methylated amorphous SiO2 (a model of SiOCH), with 2.8 Si-CH3 and 1.4 OH per nm², carrying the product of O-H* + Ru(acac)2(CO)2 → O-Ru(acac)(CO)2* + Hacac, H2 adsorbed, 1.45 nm² cell, gas at 10 Pa by transition-state theory on optB88-vdW//r2SCAN+rVV10 (remark: not checked against measurements; one patch of a glass that a learned potential made; the slab may have a lower form) -> log10 of the equilibrium site occupancy (fraction of sites) by the intact molecule at 250 °C, neglecting reactions -7.9
bare W(110), tetrakis(dimethylamido)hafnium adsorbed on a full inhibitor layer of benzenethiol (bound by PhSH → C6H5S* + ½ H2; 2.0 per nm²), less one molecule per cell,, 1.48 nm² cell, gas at 10 Pa by transition-state theory on r2SCAN+rVV10 (remark: not checked against measurements; with estimated vibrations) -> log10 of the equilibrium site occupancy (fraction of sites) by the intact molecule at 250 °C, neglecting reactions 0.0